Simulation summary

a 5-layer stack of WSe2 in AbA BcB CbC BaB AbA stacking (sites lettered from the bottom, anions in capitals) was studied in HSE06 on r2SCAN+rVV10 geometries (remark: not checked against measurements), where its energy of the conduction band bottom at 0.53 of the Γ-to-K line with the top-side vacuum level set to zero equals -3.652 eV, its projected weight of the lowest-energy conduction band state on layer 1 from the bottom equals 13 %, its projected weight of the lowest-energy conduction band state on layer 2 from the bottom equals 31 %, its projected weight of the lowest-energy conduction band state on layer 3 from the bottom equals 34 %, its projected weight of the lowest-energy conduction band state on layer 4 from the bottom equals 16 % and its projected weight of the lowest-energy conduction band state on layer 5 from the bottom equals 6 %. a 5-layer stack of WS2 in AbA BcB CbC BaB AcA stacking (sites lettered from the bottom, anions in capitals) was studied in rev-vdW-DF2 with spin-orbit coupling (remark: not checked against measurements), where its energy of the conduction band bottom at 0.53 of the Γ-to-K line with the top-side vacuum level set to zero equals -4.473 eV, its projected weight of the lowest-energy conduction band state on layer 1 from the bottom equals 40 %, its projected weight of the lowest-energy conduction band state on layer 2 from the bottom equals 44 %, its projected weight of the lowest-energy conduction band state on layer 3 from the bottom equals 13 %, its projected weight of the lowest-energy conduction band state on layer 4 from the bottom equals 3 % and its projected weight of the lowest-energy conduction band state on layer 5 from the bottom equals 0.00 %. a 5-layer stack of BN in Ab Bc Ca Ac Ba stacking (sites lettered from the bottom, anions in capitals) was studied in r2SCAN+rVV10 (remark: not checked against measurements), where its E_CBM(M) − E_vac (top side) equals -1.375 eV, its projected weight of the lowest-energy conduction band state on layer 1 from the bottom equals 3 %, its projected weight of the lowest-energy conduction band state on layer 2 from the bottom equals 15 %, its projected weight of the lowest-energy conduction band state on layer 3 from the bottom equals 40 %, its projected weight of the lowest-energy conduction band state on layer 4 from the bottom equals 34 % and its projected weight of the lowest-energy conduction band state on layer 5 from the bottom equals 8 %. Within r2SCAN+rVV10, a 5-layer stack of MoS2 in AbA BcB CaC AbA BaB stacking (sites lettered from the bottom, anions in capitals) (remark: not checked against measurements) is found to have an EC(K) − E_vac,top of -4.551 eV, a projected weight of the lowest-energy conduction band state on layer 1 from the bottom of 100 %, a projected weight of the lowest-energy conduction band state on layer 2 from the bottom of 0.00 %, a projected weight of the lowest-energy conduction band state on layer 3 from the bottom of 0.00 %, a projected weight of the lowest-energy conduction band state on layer 4 from the bottom of 0.00 % and a projected weight of the lowest-energy conduction band state on layer 5 from the bottom of 0.00 %.